Formula	Case	Functional	Remark	Dissociation energy for loss of one atom as an isolated adatom [eV]
a 3-atom Rh cluster on α-cristobalite SiO2(101) with 2.4 OSiMe3 and 2.4 OH per nm²	lowest form found, unreacted with the surface	r²SCAN+rVV10	this method missed its lab check; an atom lies within the surface; may include a change of the surface itself; rests on an intact structure that is metastable against reacting with the surface; the flat form isn't level	1.41
InP(110)-supported Cu_3 cluster (bare support)	lowest-energy geometry found, no chemical reaction with the support	rev-vdW-DF2	the same calculation in r2SCAN+rVV10 missed its lab check; an atom lies within the surface; may include a change of the surface itself; includes the cost of raising sunken adatoms to the surface; includes a change of depth between the clusters; the intact adatom is only metastable; rests on an intact structure that is metastable against reacting with the surface; a cluster reacted with the surface in this method; the flat form isn't level	0.36
a 3-atom Rh cluster on bare monoclinic WO3(001)	lowest form found, unreacted with the surface	r²SCAN+rVV10	this method missed its lab check; an atom lies within the surface; the flat form isn't level	0.25
a 6-atom Mg cluster on bare ZrN(100)	lowest form found, unreacted with the surface	r²SCAN+rVV10	this method missed its lab check; a larger cell may hold a lower, longer shape; the program warned about an electronic state	1.00
a 4-atom Mg cluster on monolayer MoTe2	lowest form found, unreacted with the surface	rev-vdW-DF2	the same calculation in r2SCAN+rVV10 missed its lab check; the program warned about an electronic state	0.33
Fe_3/1T-HfS2 (monolayer)	lowest-energy geometry found, no chemical reaction with the support	rev-vdW-DF2	the same calculation in r2SCAN+rVV10 missed its lab check; a much lower form may have been missed; rests on an intact structure that is metastable against reacting with the surface; the heaped form may be barely stable, or a saddle	0.04